Calculated properties

HSE06 gives an N DB (backed by 2 Ga + 1 Al) near the Al2O3/Al0.25Ga0.75N(0001) interface (1.1 Å into the Al0.25Ga0.75N from interface 2, the N face, (000-1), of Al0.25Ga0.75N against Al2O3, total charge 0, reaction: N• + H2 → N-H + H) (remark: one path at one site in one model; the start was held apart, and is no minimum; not checked against measurements) an energy of the initial state with respect to the neutral dangling bond plus free H2 of 0.85 eV.

r²SCAN+rVV10 gives a slab model of the tetragonal HfO2 (101) surface (P42/nmc, free-standing, 3 cation layers) (indices based on a 3.6 × 3.6 × 5.2 Å unit cell, F substituted for 4 O per 45 Å² on each face, 2 F per O removed) (remark: not checked against measurements; it may have no barrier to the lower form; only metastable) a surface stress along the 7.13 Å cell edge (tensile positive) of -3.25 N/m, a tension-positive surface stress at right angles to the cell's 7.13 Å side of -3.17 N/m and an absolute off-diagonal component of the surface stress tensor, with one axis along the 7.13 Å cell edge of 0.02 N/m.

LAK on r²SCAN geometries predicts that a Zn atom (bonded to 4 O; 3.10 Å from the defect) at interstitial H (charge -1; as H on metal; nearest metals Zn at 1.7 Å, Zn at 1.7 Å, Zn at 2.8 Å, Ga at 2.8 Å and Zn at 3.1 Å) in amorphous GaZnO_x (Ga/Zn = 1/2) (remark: such values missed their lab check; a learned potential made the glass; usually not the lowest form at this charge) has a ⁶⁷Zn quadrupole coupling C_Q (eQV_zz/h) of -24.3 MHz.

r²SCAN with semicore states predicts that an O atom (bonded to 4 In at 2.14 to 2.28 Å) (the lower in coupling of 2 such) in In2O3 (amorphous) (defect-free, melt-quenched sample 3) (remark: such values missed their lab check; a learned potential made the glass) has an oxygen-17 quadrupolar coupling C_Q of -3.02 MHz.

B2GP-PLYP-D3(BJ)//ωB97X-D3(BJ) predicts that the gas-phase dissociative electron attachment e⁻ + GaCl2(NHtBu) → GaCl(NHtBu)⁻ + Cl (remark: not checked against measurements) has a thermodynamic threshold energy at 0 K of 2.05 eV.

rev-vdW-DF2 predicts that CH3CHO_ads → CH3CO_ads + H_ads on silicon-terminated CoSi2(111) (remark: this method missed its lab check) has an energy barrier for the surface reaction from the adsorbed initial state of 0.66 eV and a transition-state energy relative to the gas-phase reactant of -0.40 eV.

LAK ΔSCF on r²SCAN geometries predicts that an O atom (neighbours Ga at 1.84 Å (which has 4 O), In at 2.18 Å (6 O), In at 2.20 Å (6 O), Zn at 2.21 Å (4 O)) in amorphous oxide with a metal composition of In:Ga:Zn = 5:1:3 (defect-free, melt-quenched sample 1) (remark: not checked against measurements; a learned potential made the glass) has a core-electron binding energy shift ΔCEBE of O 1s from the O mean in the defect-free film of 0.62 eV.

r²SCAN+rVV10 gives the reaction NH3(g) → NH2* + H* (dissociative adsorption; NH2 goes to the Al atom and H to the N atom) at two top atoms that surface each other across a trough (bare Al and bare N) on unpassivated clean AlN(10-10) surface (cell cross-section 1.23 nm² parallel to the surface) a d(N-Al) of the new bond, product of 1.85 Å and a d(H-N) of the new bond, product of 1.04 Å.

r2SCAN predicts that Zr in solid solution in CuAl2 [I4/mcm] (rich conditions defined by equilibrium with the elemental solids or by vacancy formation energies falling to zero, other intermetallic or compound phases disregarded) (remark: this method missed its lab check; this route is in doubt) has an equilibrium activation energy for diffusion by the Al vacancy mechanism, relative to its most stable site (Cu-rich limit) of 1.82 eV and an equilibrium Ea for Al-vacancy-assisted diffusion from the ground-state site, Al-rich of 2.06 eV.

HISS gives oxygen interstitial (O_i) in amorphous In-Ga oxide with In:Ga = 1:2 (local structure when q = 0: peroxide unit, O–Ga/O–In = 1.95/2.25 Å for one O and 1.97/2.30 Å for the other) (remark: a learned potential made the glass; not checked against measurements, and a related check on crystals missed; a single hole may be bound too weakly; one site in one model; includes a lasting rearrangement of the glass; a lower form of another sort isn't counted) an effective Hubbard correlation energy U of the defect of -1.07 eV.

rev-vdW-DF2 gives the surface reaction cyclo[CH(O)CHCH2CHCHCH](ads) → cyclo[CCH(O)CHCHCHCH2](ads) + H(ads) on Rh(211) a C-H bond length in the transition state (breaking bond) of 1.49 Å, an abs(ν_imag) at the TS, rigid slab of 698 cm^-1, a Q_ads^TS (Bader, net) of -0.72 e and a zero-point energy correction to the forward activation energy of -0.15 eV.

B2GP-PLYP-D3(BJ)//ωB97X-D3(BJ) gives the gas-phase dissociative ionization e⁻ + CH2FCF3 → CH2FCF2 + F⁺ + 2 e⁻ (parent molecule: 1,1,1,2-tetrafluoroethane) (remark: this method's mean absolute error is over its lab check's limit) a thermodynamic threshold energy at 0 K of 22.63 eV.